Within PBE+D3(BJ), a 2D sheet of rhombohedral MoS₂ (N = 2 layers) is found to have a harmonic average of the effective mass of holes over crystal directions of 0.968 m_0.

Within LDA+U, VAsO5 in P-1 (remark: doubtful) is found to have a harmonic average of the effective mass of holes over crystal directions of 7.045 m_0.

Within optB88-vdW, Sc₃In₃Y₂N₈ in Pm, no. 6 (remark: doubtful) is found to have a harmonic average of the effective mass of holes over crystal directions of 0.542 m_0.

A 2D sheet of BiSbTe₃ in R3̄m, no. 166 (N = 2 layers) was studied in r2SCAN+D4, where its harmonic average of the effective mass of holes over crystal directions equals 0.454 m_0.